F-43m InP containing 6.1×10²⁰ cm⁻³ of Te_P defects (3.12% of P sites), without spin-orbit coupling, r2SCAN+rVV10 cell size and shape kept as before doping, periodically spaced neutral dopants by TASK on r2SCAN geometries (remark: the same calculation in HSE06 missed its lab check) => rise of the absorption edge (undoped host with as many electrons in rigid bands) 0.810 eV, optical effective mass (undoped host with as many electrons in rigid bands) 0.282 m_e, unscreened plasma energy (undoped host with as many electrons in rigid bands) 1.73 eV
bare Cu(111), Cl atom (bonded to 3 Cu of the surface; one of 2 alike) of reacted GaCl3 (split into ClGa (on Cu) and 2 × Cl (on Cu)), coverage 1.14 per nm² by RPBE ΔSCF on r2SCAN+rVV10 geometries (remark: its lab check passed, but had no case like this; other products may be lower) => core-level Cl 2p3/2 binding energy (from the Fermi level, calibrated to one measured line) 198.35 eV
bare C54 TiSi₂(001) surface, reaction MoCl5 → MoCl4* + Cl* at a full inhibitor layer of acetic acid (bound by AcOH → C2H3O2* + H*; 3.2 per nm²), 1.57 nm² surface unit cell, gas-phase pressure of 10 Pa by transition-state theory on optB88-vdW//r2SCAN+rVV10 (remark: not checked against measurements; an unconfirmed saddle; the slab has a lower form; with estimated vibrations) => Arrhenius activation energy of the reaction from the adsorbed state (400 °C) 0.13 eV, log10 of the rate constant of the reaction from the adsorbed state in s⁻¹ (400 °C) 12.2, log10 of the reaction probability per collision (400 °C) 0.0
a-InGaZnO₄ obtained at a quenching rate of 3 K ps⁻¹, In atom (bonded to 5 O; 3.41 Å from the defect) at an O vacancy holding two H (charge 0; as two H on metals; the missing O was bonded to 3 Ga; nearest metals Ga at 1.6 Å, Ga at 2.1 Å, Ga at 2.8 Å, Ga at 2.9 Å and Zn at 3.3 Å) by r2SCAN (remark: not checked against measurements; a learned potential made the glass; includes a lasting rearrangement of the glass; with the core hole its sign may differ) => initial-state In 1s binding-energy shift (relative to its element's mean in the defect-free film) 0.28 eV, initial-state In 1s binding-energy shift (relative to the same atom without the defect) -0.22 eV
ZrSi₂ (Cmcm), Hᵢ migration, rate-limiting transition state for 3D diffusion, H with 2 Si and 2 Zr neighbors by r2SCAN (remark: rough, from a coarse k-mesh) => relaxation volume 3.7 Å³
(101) surface of α-cristobalite SiO₂ with a single-silanol density of 4.9 nm⁻², C atom (bonded to H and 3 C; one of 3 alike) of intact adsorbed La(iPrCp)3, surface concentration Γ = 0.61 nm⁻² by r2SCAN ΔSCF on r2SCAN+rVV10 geometries (remark: its lab check passed, but had no case like this) => core-level C 1s binding energy (from the vacuum level of the adsorbate-free surface, calibrated to one measured line) 290.07 eV
Ge(111) with one Cl on each top Ge atom, etch step (*Ge)GeCl3 + HCl(g) → *GeH + GeCl4(g) (HCl breaking the last Ge-Ge back bond; once the site has reacted with 2 HCl), 1.25 nm^2 surface supercell by HSE06-D3(BJ)//r2SCAN+rVV10 (remark: r2SCAN+rVV10 missed its lab check on barriers; a barrierless path may exist; a lower path may exist; includes the strain of a crowded layer; its electronic state is in doubt; other bonds change too) => activation barrier (from the adsorbed state) 2.94 eV, transition-state energy (relative to the separated reactants) 2.76 eV, reverse barrier (from the adsorbed products) 4.55 eV, overall barrier (largest rise from any state to a later one, desorption included) 2.94 eV
pristine (100) surface of TiN, reaction MoF6 → MoF6* (between the inhibitors) at a full inhibitor layer of butanethiol (bound by BuSH → C4H9S* + ½ H2; 5.6 per nm²), less one molecule per cell,, simulation cell cross-section 1.78 nm² by rev-vdW-DF2//r2SCAN+rVV10 (remark: not checked against measurements; the inhibitors move aside, over an unknown barrier; the reference layer relaxed to a lower form) => reaction energy (from the separated reactants to the adsorbed products) -2.51 eV
SiMe3(NEt2) adsorbed on bare monoclinic WO3(001), coverage 0.92 per nm², reacted: its Si on 1 O, rearranged, and in the adsorbate 1 Si-C bond opened and 1 C-N bond formed by RPBE-D3//r2SCAN+rVV10 (remark: not checked against measurements; electrons probably enter the slab's conduction band, so it's sensitive to the cell and method; other products may be lower) => reactive adsorption energy from the gas (negative if exothermic) -1.95 eV
H₂O + SiH(OH)₂(NHSiH₃) reaction yielding SiH₃(NH₂) + SiH(OH)₃ in water, un-ionized molecules at 1 M in pure water, without explicit solvation by r2SCAN-D4/SMD//B3LYP-D4 (remark: checked against only a few measurements) => Gibbs energy of reaction at 25 °C -39.5 kJ/mol
pair of C11b MoSi₂(110) leads with 7.1 × 10¹⁴ atoms cm⁻² of F between them, bottom-up layer sequence, 0° between close-packed rows by r2SCAN (remark: this method missed its lab check; an idealized interface; the parted faces rebuild; a lower structure may exist) => work of separation (at the weakest cut) 2.18 J/m²
gas-phase dissociative ionization e⁻ + GaH3(NCMe) → GaH3⁺ (as loosely held pieces) + MeCN + 2 e⁻, NCMe: acetonitrile by ωB97M-V//ωB97X-D3(BJ) (remark: not checked against measurements) => thermochemical threshold energy at 0 K 10.81 eV
(CH₃)₃CNH₂ adsorbate on W(110) by r2SCAN+rVV10//rev-vdW-DF2 (remark: the same calculation in rev-vdW-DF2 missed its lab check on binding energies) => harmonic free energy of adsorption at 10 Pa (200 °C) -0.30 eV, harmonic free energy of adsorption at 10 Pa (300 °C) -0.04 eV, harmonic free energy of adsorption at 10 Pa (400 °C) 0.21 eV
amorphous In-Ga-Zn oxide (In:Ga:Zn = 4:2:3), In atom (bonded to 5 O; 3.97 Å from the defect) at an O vacancy holding one H (charge -1; as H on metal; the missing O was bonded to 3 In; nearest metals In at 1.7 Å, In at 2.1 Å, In at 2.3 Å, Ga at 3.0 Å and Zn at 3.1 Å) by HSE06 on r2SCAN geometries (remark: such values missed their lab check, which had only other elements; a learned potential made the glass; it may ionize in a larger cell; metals trap two of the electrons, and in HSE06 such forms are almost never as stable as charge +1) => quadrupole coupling C_Q of ¹¹⁵In -277 MHz
surface reaction SiH₃OH_ads → SiH₃_ads + OH_ads over Ru(101̄5) by harmonic transition-state theory on r2SCAN+rVV10//rev-vdW-DF2 (remark: the same calculation in rev-vdW-DF2 missed its lab check on barriers; it probably has a faster way to split; only an estimate, as no saddle converged; a reactant or product has no intact minimum) => log10 of the backward rate constant in s⁻¹ (300 °C, per site at unit coverages) 2.1
polar orthorhombic (Pca21) ZrO2 with Ge on 3.12% of the cation sites, stress-free, one quasi-random Zr31GeO64 cell, lowest unconstrained path found for polarization reversal in 32 formula units by r2SCAN+rVV10 (remark: not checked against measurements) => switching barrier 17.6 meV per formula unit
wurtzite AlN with Zn on 16.7% of the cation sites and Zr on 16.7% of the cation sites, (0001) film at +3% biaxial strain, one quasi-random Al32Zn8Zr8N48 cell by HSE06 on r2SCAN+rVV10 geometries (remark: this method missed its lab check) => calculated band gap (counting any defect levels) 2.86 eV
Mo(110) (clean surface), reaction MoCl5 → MoCl4* + Cl* at a full inhibitor layer of imidazole (bound by imidazole → C3H3N2* + ½ H2; 5.9 per nm²), less one molecule per cell,, 1.54 nm² surface unit cell, gas-phase pressure of 10 Pa by transition-state theory on optB88-vdW//r2SCAN+rVV10 (remark: not checked against measurements; each molecule is taken to wait as the bound ion; the adsorbed precursor is ionized, so this holds only at about one per cell; the product can fall back, so it assumes a further step that takes 1 s; with estimated vibrations) => log10 of the net rate per site in s⁻¹, ignoring competing reactions (250 °C) -3.7, log10 of the net rate per site in s⁻¹, ignoring competing reactions (400 °C) -3.1, log10 of the net rate per site in s⁻¹, ignoring competing reactions (550 °C) -2.8
free pair of neutral germanium and tantalum atoms, different orbitals for different spins, lowest state found by scalar-relativistic r2SCAN => net number of unpaired spins (0.8 Å apart) 1, net number of unpaired spins (0.9 Å apart) 1, net number of unpaired spins (1 Å apart) 3, net number of unpaired spins (1.1 Å apart) 3, net number of unpaired spins (1.2 Å apart) 3, net number of unpaired spins (1.3 Å apart) 3
gas-phase dissociative ionization e⁻ + AlH(nPr) → AlH + nPr⁺ (rearranged) + 2 e⁻ by ωB97M-V//ωB97X-D3(BJ) (remark: not checked against measurements) => thermochemical threshold energy at 0 K 8.71 eV
beta-Si₃N₄, Rh_{Si}, net spin moment: 1 μB for charge -4, 0 μB for charge -5 by HSE06 (remark: an unsure charge correction; such values missed their lab check) => relaxation energy (charge -4, from the geometry of charge -5) 0.86 eV, Huang Rhys factor (charge -4, from the geometry of charge -5) 21, effective phonon energy (charge -4, along the -4/-5 configuration coordinate) 34 meV, relaxation energy (charge -5, from the geometry of charge -4) 0.97 eV, Huang Rhys factor (charge -5, from the geometry of charge -4) 19, effective phonon energy (charge -5, along the -4/-5 configuration coordinate) 44 meV
pseudomorphic Pd on W(110) by r2SCAN+rVV10 => lower principal misfit strain (positive if stretched) (against its own fcc (111)) -6.2 %, higher principal misfit strain (positive if stretched) (against its own fcc (111)) 14.9 %, biaxial misfit strain (positive if stretched) (against bcc (110) at the same volume per atom) 2.4 %
interstitial H in amorphous In-Ga-Zn oxide (In:Ga:Zn = 3:1:2), 168-atom sample no. 7 by HISS (remark: a learned potential made the glass; the activation energy is too high, to judge by measurements) => long-range migration barrier from the deepest site (charge +1) 1.52 eV
a-Al₂O₃ slab with 7.2 surface OH per nm², PH3 adsorbed, 1.11 nm² surface unit cell, gas-phase pressure of 10 Pa by transition-state theory on ωB97M-V//r2SCAN+rVV10 (remark: not checked against measurements; includes a surface proton's move; one patch of a glass that a learned potential made; the slab has a lower form) => log10 of the equilibrium fractional coverage by the intact molecule, ignoring reactions (250 °C) -6.7
gas-phase reaction InMe2(dmp) + HF → InMeF(dmp) + CH4, dmp: 3-dimethylaminopropyl by transition-state theory on PBE0-D3(BJ) (remark: not checked against measurements; the barrier from the reactants' complex may be much higher) => log10 of the rate per molecule in s⁻¹ under 100 Pa of the co-reactant (200 °C) 1.2, log10 of the rate per molecule in s⁻¹ under 100 Pa of the co-reactant (300 °C) 1.4, log10 of the rate per molecule in s⁻¹ under 100 Pa of the co-reactant (400 °C) 1.6
HF* dissociation to F* and H* on the Si-terminated (112) surface of tetragonal WSi₂ by optB88-vdW//rev-vdW-DF2 (remark: not checked against measurements) => reaction energy (each species adsorbed separately) -2.15 eV
perovskite SrTiO3 with 4 Ca for Sr in 8 formula units, one quasi-random cell, (001) film at +1% biaxial strain, space group Pm, pseudocubic axes a ≤ b by r2SCAN+rVV10 (remark: not checked against measurements; for one orientation of the dopants) => lattice constant a 3.906 Å, lattice constant b 3.906 Å, lattice constant c 3.820 Å, volume per formula unit 58.28 Å³
Ni(PF₃)₃ + HI → NiHI(PF₃)₃ (gas phase, oxidative addition) by r2SCAN-D4//ωB97X-D3(BJ) (remark: the same calculation in ωB97M-V missed its lab check on activation energies) => transition-state enthalpy at 298 K (relative to the separated reactants, singlet path, step 2 of 2) -86.7 kJ/mol
amorphous In-Ga oxide (In:Ga = 3:1), In atom (bonded to 6 O; to 7 O without the defect; 3.95 Å from the defect) at interstitial H (charge +1; as a hydroxyl; nearest metals In at 2.5 Å, In at 2.7 Å, In at 2.7 Å, Ga at 2.8 Å and Ga at 2.9 Å) by r2SCAN (remark: not checked against measurements; a learned potential made the glass; includes a lasting rearrangement of the glass; without the cell's charged background, about 0.2 eV higher per unit of positive charge; with the core hole its sign may differ) => initial-state In 1s binding-energy shift (relative to its element's mean in the defect-free film) 0.15 eV, initial-state In 1s binding-energy shift (relative to the same atom without the defect) 0.01 eV
reaction CN* → C* + N* on Mo/N-terminated β-Mo2N(001) by harmonic transition-state theory on optB88-vdW//rev-vdW-DF2 (remark: the same calculation in rev-vdW-DF2 missed its lab check on barriers; a lower path, on which other bonds change too, may exist) => log10 of the forward rate constant in s⁻¹ (200 °C) -7.0, log10 of the forward rate constant in s⁻¹ (300 °C) -3.5, log10 of the forward rate constant in s⁻¹ (400 °C) -1.0, log10 of the backward rate constant in s⁻¹ (300 °C, per site at unit coverages) -12.0
gas-phase dissociation Si(OEt)⁻ → Si + OEt⁻ by ωB97M-V//ωB97X-D3(BJ) (remark: not checked against measurements) => dissociation energy at 0 K 3.33 eV
Ta (Im3̄m), random distribution of P on the Ta sublattice, 3.0 defects per 100 lattice sites by r2SCAN on PBEsol geometries => rough share of the projected density of states at the Fermi level (on Ta) 100 %, rough share of the projected density of states at the Fermi level (on P) 0.0 %